With hybrid DFT (HSE06), we obtain for Pt3S2Se4 [P3m1] (on the lattice of Sn3S2Se4) a computed smallest direct gap of 1.245 eV. Calculations on Ti2TaAl5 [Pmmm] with PET-OMAD-S (machine-learned potential) yield a bulk modulus of 118 GPa. With PBEsol+DMFT, we obtain for CrIr5 [P-62m] a largest lasting moment of a d shell in the paramagnet of 0.280 μB, a largest instantaneous moment of a d shell of 2.061 μB and a mass enhancement of the quasiparticles of 1.086. Calculations on MgCdGe2P4 [I-4] with DFT (PBEsol) yield a computed band gap of 1.34 eV. Calculations on IrRhHgGa [F-43m] with PET-OMAD-S (machine-learned potential) yield a longitudinal speed of sound in a polycrystal of 3.995 km/s, a transverse speed of sound in a polycrystal of 1.540 km/s and an elastic Debye temperature of 210.1 K. With LDA+SOC, we obtain for Ti2Mg [I4/mmm] (remark: without LO-TO splitting) a highest zone-center phonon frequency of 289 cm-1. Calculations on SrLiZn [P4/nmm] with DFT (r2SCAN) yield a formation energy of -0.10 eV/atom. Calculations on YNi2Zn [P6_3/mmc] with SevenNet-0 (machine-learned potential) yield a volume of 16.3 Å³/atom. Calculations on 1T-TiSe2 [P-3m1] (-2.4% uniaxial strain along [1-100]) with DFT (LDA) yield a density of states within about 0.2 eV of the Fermi level of 0.344 states/eV per atom, a mean Fermi velocity of 4.624 10⁵ m/s, an energy relative to the unstrained cell of 4.207 meV/atom and a uniaxial stress, positive in tension of -2.742 GPa. Calculations on SrIrGe2 [R-3m] with HSE12s yield a computed band gap of 0.00 eV. With DFT (PBEsol), we obtain for AgAl7 [P4/mmm] a lowest optical phonon at the zone centre (negative if imaginary) of 71.88 cm⁻¹, a resistivity from phonons at 300 K (in the basal plane) of 4.847 μΩ cm, a resistivity from phonons at 300 K (along c) of 6.346 μΩ cm, an electron-phonon coupling constant λ of 0.490 and an electrons' mean free path at 300 K of 12.67 nm. With vdW-DF3-opt2, we obtain for NaMg2AlS4 [I-42m] a computed smallest direct gap of 3.293 eV.